Simulation summary

r2SCAN ΔSCF gives a substitutional fluorine impurity at the sulfur site next to a substitutional phosphorus impurity at the sulfur site in 2H-molybdenum(IV) sulfide (2H polytype, at the measured lattice, charge 0, atom: P with 3 Mo at 2.41 to 2.44 Å and 1 S at 3.12 Å, part of the defect) (remark: such values missed their lab check, which had only other elements) a core-level P 2p binding-energy shift (relative to P on S's site at charge -1) of 0.45 eV, an initial-state part of the P 2p shift (relative to P on S's site at charge -1) of 0.46 eV and a final-state (screening) part of the P 2p shift (relative to P on S's site at charge -1) of -0.01 eV.
HSE06 ΔSCF on r2SCAN geometries gives P on Si's site next to a vacancy of Hf in HfSiO4 (I41/amd) (charge -3, atom: P with 4 O at 1.50 to 1.58 Å, part of the defect) (remark: such values missed their lab check, which had only other elements) a core-level P 2p binding-energy shift (relative to P on Si's site at charge +1) of -1.74 eV.
PBEsol ΔSCF on r2SCAN geometries predicts that a substitutional oxygen impurity at the phosphorus site next to a phosphorus-on-indium antisite defect in zincblende indium(III) phosphide (No. 216) (charge +3, atom: P with 1 O at 1.52 Å and 3 P at 2.25 Å, part of the defect) (remark: such values missed their lab check, which had only other elements; one k-point can split like atoms by about 0.3 eV) has a core-level P 2p binding-energy shift (relative to the perfect crystal) of 3.76 eV.
PBEsol ΔSCF on r2SCAN geometries predicts that a substitutional oxygen impurity at the phosphorus site next to a gallium vacancy in cubic gallium(III) phosphide (charge -2, atom: P with 3 Ga at 2.31 to 2.32 Å, 2.1 Å from the defect) (remark: such values missed their lab check, which had only other elements; one k-point can split like atoms by about 0.3 eV) has a core-level P 2p binding-energy shift (relative to the perfect crystal) of -1.30 eV.
HSE06 ΔSCF on r2SCAN geometries gives a substitutional phosphorus impurity at the sulfur site in sphalerite (zinc(II) sulfide) (charge +3, atom: P with 2 S at 2.17 to 2.18 Å and 2 Zn at 2.35 to 2.47 Å, part of the defect) (remark: such values missed their lab check, which had only other elements) a core-level P 2p binding-energy shift (relative to P on S's site at charge -1) of 4.83 eV.